crystal; space group; method; reflectivity (450 nm) [%]; reflectivity (550 nm) [%]; reflectivity (633 nm) [%]; reflectivity (650 nm) [%]
AlC2Hf4In; No. 164; r2SCAN meta-GGA; 45; 45; 51; 51